Calculated properties

According to RPBE, the (011) surface of RhPdSb2 (space group P21/m) (remark: relaxed again into space group P-3m1) has an E_ads of CH₃ (RPBE) of 1.05 eV.
According to RPBE, the Pt₂SbSn(001) surface (space group Pmmn) has an E_ads of CH₃ (RPBE) of 0.97 eV.
According to RPBE, the IrSbSn(111) surface (space group F-43m) has an E_ads of CH₃ (RPBE) of 0.89 eV.
At the RPBE level, the EuIr₂Sb₂(001) surface (space group P4/nmm) shows an E_ads of CH₃ (RPBE) of 0.39 eV, a RPBE adsorption energy of C of 2.48 eV and an energy of adsorption of C minus that of CH₃ using the Hammer–Hansen–Nørskov revised PBE (RPBE) functional of 2.09 eV.